Computed values

monoclinic C6H6N2O4S (Cc), strained +2.25% in shear between [001] and [010]
functional: GLLB-SC
remark: doubtful
electron band mass: 7.59 m₀

monoclinic C10H10Cl4N2Zn (P2_1/c)
functional: rVV10
electron band mass: 4.02 m₀

triclinic BeZn3Cd6S2Te8 (P1)
functional: r²SCAN
electron band mass: 0.12 m₀

Hg3Mg5S7Se (P3m1), -1% biaxial strain in the (0001) plane
functional: PBEsol
electron band mass: 0.14 m₀

monoclinic C2H6Cd (P2_1/c)
functional: MS2
electron band mass: 0.77 m₀

triclinic C22H15Br2O6P (P1)
functional: r2SCAN+D3(BJ)
remark: doubtful
electron band mass: 4.88 m₀

LaCuF6 (R-3)
functional: optB88-vdW+U+SOC
remark: doubtful
electron band mass: 1.97 m₀

rhombohedral ordered Ga2Si1.5Ge0.5O7 (R-3m)
functional: r²SCAN
electron band mass: 0.29 m₀

monoclinic Ir2BiAsS2 (P2_1)
functional: vdW-DF-C09
electron band mass: 0.55 m₀

rhombohedral Na2AgTlF6 (R3), biaxial ε∥ = -1%, (11-20) plane
functional: LDA
electron band mass: 0.56 m₀

orthorhombic ordered Ba0.25Sr0.5Ca0.25S (Cmmm)
functional: HSE06
remark: doubtful
electron band mass: 0.42 m₀

monoclinic MgGaSiN3 (Cc)
functional: PBEsol
electron band mass: 0.30 m₀